- Al2GaPAs2 [Imm2], (100) surface, 5.9 Å film: DFT (PBE) ionization potential (IP) 5.31 eV
- ordered NaCl0.5Br0.5 (11-20) surface [R-3m], t_film = 4.0 Å: HSE06@PBE ionization potential (IP) 7.14 eV
- 2H-SiC [P63mc], (11-20) surface, 6.2 Å film, hydrogen-capped: DFT-LDA ionization potential (IP) 5.41 eV
- anatase-type ZrO2 [I41/amd], (001) surface, 13.5 Å film: DFT (PBE) ionization potential (IP) 5.92 eV
- MgZnO2 [Pmn21], (100) surface, 6.6 Å film: PBE+D3 ionization potential (IP) 5.87 eV
- InAl2P3 (indium aluminum phosphide) [P3m1], (11-20) face, t_film = 5.9 Å: HSE06@PBE ionization potential (IP) 6.02 eV
- LaYO3 (lanthanum yttrium oxide) [C2/m], (001) face, t_film = 5.7 Å: DFT (r2SCAN) ionization potential (IP) 5.15 eV
- GaAsP2Se6 [R3], isolated sheet, thickness 1 layer: r2SCAN+rVV10 ionization potential (IP) 5.37 eV
- ordered CdSe0.5Te0.5 (11-20) surface [P3m1], t_film = 11.0 Å: HSEsol ionization potential (IP) 5.99 eV
- ordered W0.5Mo0.5S2 [Pmma], isolated sheet, thickness 1 layer: HSE06@PBE ionization potential (IP) 5.99 eV
- As2Sb2SeTe5 [Pm], isolated sheet, thickness 1 layer: PBE+D3(BJ) (remark: doubtful) ionization potential (IP) 4.70 eV
- PtS2 (platinum sulfide) [P-3m1], isolated sheet, thickness of 3 layers: DFT (PBE) ionization potential (IP) 5.22 eV
- beta-Si3N4 (0001) surface, t_film = 5.9 Å: PBE0@PBE ionization potential (IP) 7.43 eV
- monoclinic Li2SO4 (001) surface, t_film = 7.9 Å: DFT (PBEsol) ionization potential (IP) 7.01 eV
- MoSSe, neutral sulfur vacancy in a sheet, periodic cell with 36 atoms: DFT (PBEsol) (remark: doubtful) ionization potential (IP) 5.12 eV
- Rh2S3 (rhodium sulfide), film, in (0001) orientation,, thickness ≈ 8 Å, Ir substituted for the outermost Rh: DFT (PBE) ionization potential (IP) 5.26 eV